[RPBE on rescaled r2SCAN geometries] Ru (P63/mmc), decohesion at a (0001) layer of sulfur atoms substituting for ruthenium, S areal density 3.95 nm⁻², i.e. 1 per 4 in-plane primitive cells, uncharged cell, interlayer spacing 2.13 Å at the cut (remark: not checked against measurements): change in the rigid work of separation per S atom (from the pure crystal's) = -2.22 eV, peak traction (in rigid separation, estimated at r2SCAN's peak opening) = 25.9 GPa, relative change in the peak traction (from the pure crystal's, estimated at r2SCAN's peak opening) = -25.7 %